First-principles data

a learned potential, which relaxed it where DFT didn't run on orthorhombic AlPdMg (Cmcm, No. 63) finished: MLFF-relaxed volume = 16.83 Å^3/atom, formation energy of the structure optimised solely with a machine-learnt potential = -0.634 eV atom⁻¹, ML-potential energy above competing phases at the potential's own optimised structure = 39 meV/atom
a learned potential, which relaxed it where DFT didn't run on orthorhombic IrLu2BF2 (Immm, No. 71) finished: MLFF-relaxed volume = 14.72 Å^3/atom, formation energy of the structure optimised solely with a machine-learnt potential = -2.209 eV atom⁻¹, ML-potential energy above competing phases at the potential's own optimised structure = 236 meV/atom
a learned potential, which relaxed it where DFT didn't run on tetragonal Zn2Cu2Y5Ca (P4/mmm, No. 123) finished: MLFF-relaxed volume = 24.54 Å^3/atom, formation energy of the structure optimised solely with a machine-learnt potential = -0.206 eV atom⁻¹, ML-potential energy above competing phases at the potential's own optimised structure = 44 meV/atom
a learned potential, which relaxed it where DFT didn't run on Hf4Sb3 (I-43d) finished: MLFF-relaxed volume = 21.99 Å^3/atom, formation energy of the structure optimised solely with a machine-learnt potential = -0.610 eV atom⁻¹, ML-potential energy above competing phases at the potential's own optimised structure = 55 meV/atom
a learned potential, which relaxed it where DFT didn't run on tetragonal Tl3NbSiP (P4/nmm, No. 129) finished: MLFF-relaxed volume = 21.44 Å^3/atom, formation energy of the structure optimised solely with a machine-learnt potential = -0.291 eV atom⁻¹, ML-potential energy above competing phases at the potential's own optimised structure = 79 meV/atom
a learned potential, which relaxed it where DFT didn't run on cubic CdPtHf6 (Pm-3, No. 200) finished: MLFF-relaxed volume = 20.23 Å^3/atom, formation energy of the structure optimised solely with a machine-learnt potential = -0.233 eV atom⁻¹, ML-potential energy above competing phases at the potential's own optimised structure = 97 meV/atom
the learned potential PET-MAD, at its own relaxed structure and not DFT's run on rhombohedral BiCaO3 (R3, No. 146) finished: MLFF-relaxed volume = 14.93 Å^3/atom, formation energy of the structure optimised solely with a machine-learnt potential = -2.007 eV atom⁻¹, ML-potential energy above competing phases at the potential's own optimised structure = 9 meV/atom
a learned potential, which relaxed it where DFT didn't run on orthorhombic TiHfN (Cmmm, No. 65) finished: MLFF-relaxed volume = 13.77 Å^3/atom, formation energy of the structure optimised solely with a machine-learnt potential = -1.320 eV atom⁻¹, ML-potential energy above competing phases at the potential's own optimised structure = 20 meV/atom